First-principles data

| compound | case | method | remark | solute binding energy at the most stable site relative to a substitutional site in bulk Ir, negative if bound [eV] |
|---|---|---|---|---|
| Sn at the Σ5 (310)[001] symmetric tilt grain boundary in fcc Ir | one solute atom per 0.94 nm² | RPBE | the same calculation in r2SCAN missed its lab check | -1.14 |